Calculations on mobile holes (h⁺) in ordered Sn$_{0.8}$Ge$_{0.2}$Se (space group I4) with HSE06 + SOC yield a Seebeck coefficient at 900 K and a carrier concentration of 1e+18 cm⁻³ of 15 μV/K, a Seebeck coefficient at 900 K and a carrier concentration of 1e+19 cm⁻³ of 154 μV/K, a Seebeck coefficient at 900 K and a carrier concentration of 1e+20 cm⁻³ of 229 μV/K and a Seebeck coefficient at 900 K and a carrier concentration of 1e+21 cm⁻³ of 100 μV/K. With HSE06 + SOC, we obtain for Ag$_{2}$S$_{2}$SnTe (space group Cmc2$_{1}$) a thermoelectric power of the undoped crystal at 600 K with density-of-states scattering of -884 μV/K and a thermoelectric power of the undoped crystal at 900 K with density-of-states scattering of -584 μV/K.